Computed values

Within r²SCAN+D3(BJ), a sheet of epsilon-GaTe (P-6m2) (3 layers) is found to have a cleaving energy of 0.3 J m-2.

A sheet of HfSn2Se6 (C2/m) (1 layer) was studied in PET-OMAD-S+D3(BJ) (machine-learned potential), where its cleaving energy equals 0.6 J m-2.

Within LDA (VWN), a sheet of TaS2 (R-3m) (1 layer) (remark: doubtful: it includes the strain energy of another functional's geometry) is found to have a cleaving energy of 0.3 J m-2.

Within PBE+D3(BJ), a two-dimensional structure of chromium(II) bromide (C2/m, no. 12) (2-layer slab) (remark: not the ground state) is found to have a cleaving energy of 0.3 J m-2.

Within MACE-MPA-0+D3(BJ) (machine-learned potential), a two-dimensional structure of tetradymite-type Sb2SeTe2 (1-layer) is found to have a cleaving energy of 0.4 J m-2.

A two-dimensional structure of ordered In0.5Ga0.5S (P-3m1, no. 164) (1-layer) was studied in PBE+D3(BJ), where its cleaving energy equals 0.3 J m-2.

Within rev-vdW-DF2, a sheet of HfTe2 (P-3m1) (2 layers) is found to have a cleaving energy of 0.4 J m-2.

Within PET-OMAD-S+D3(BJ) (machine-learned potential), a sheet of WMoS3Se (Cm) (2 layers) is found to have a cleaving energy of 0.9 J m-2.

Within PBE+D3(BJ), a two-dimensional structure of SnHf2S6 (C2/m, no. 12) (1-layer) is found to have a cleaving energy of 0.4 J m-2.

Within r²SCAN+D3(BJ), a two-dimensional structure of GeAsSe (Pnna, no. 52) (3-layer slab) is found to have a cleaving energy of 0.3 J m-2.

A two-dimensional structure of manganese disulfide (P-1, no. 2) (2-layer slab) was studied in PET-OMat-S+D3(BJ) (machine-learned potential), where its cleaving energy equals 0.5 J m-2.

Within LDA, a two-dimensional structure of tungstenite (tungsten disulfide) (P63/mmc, no. 194) (3-layer slab) is found to have a cleaving energy of 0.2 J m-2.

A two-dimensional structure of hexagonal zinc indium sulfide (P63mc, no. 186) (1-layer) was studied in PBE+D3(BJ), where its cleaving energy equals 0.6 J m-2.

Within PBEsol+D3(BJ), a two-dimensional structure of BiSbSe3 (R3m, no. 160) (2-layer slab) is found to have a cleaving energy of 0.7 J m-2.

A two-dimensional structure of Sn3S5Se (R3, no. 146) (2-layer slab) was studied in PET-OMat-S+D3(BJ) (machine-learned potential), where its cleaving energy equals 0.3 J m-2.

A two-dimensional structure of 4Hb-tantalum diselenide (3-layer slab) was studied in PBE+D3(BJ) (remark: doubtful), where its cleaving energy equals 0.7 J m-2.